Within WC, PdSbF₆ (Fm3̄m) is found to have a volume of 18.2 Å³/atom.
Within r2SCAN+rVV10, Nb₁₄FePt (P4/mmm) is found to have a density of states within about 0.4 eV of the Fermi level of 0.811 states/eV per atom.
Within EV93, Au substituting for Ni (site 1 of 2) in Zr2Ni2P3 (P-1) (1 in 8) is found to have a density of states within about 0.4 eV of the Fermi level of 0.436 states/eV per atom.
V₆MoGe (Pm3̄) was studied in r2SCAN, where its lattice constant a equals 4.783 Å, its density equals 7.195 g/cm³, its mean distance to the nearest neighbour equals 2.446 Å and its mean distance from Ge to its 12 nearest neighbours equals 2.679 Å.